| Formula | Symmetry | Functional | DOS within ~0.4 eV of EF [states/eV per atom] | Hill-averaged shear modulus GH [GPa] | Isotropic Young's modulus in the Voigt–Reuss–Hill (VRH) scheme [GPa] | Highest Gamma-point phonon wavenumber of the calculated cell [1/cm] | Energy of mixing ΔE_mix (reference states: YCo and LuCo, both in space group Cmcm) [meV atom⁻¹] | Voigt-Reuss-Hill Poisson ratio ν_VRH |
|---|---|---|---|---|---|---|---|---|
| YLu3Co4 | Cm | DFT-PBEsol | 1.102 | 37.62 | 98.66 | 276.4 | 2.694 | 0.311 |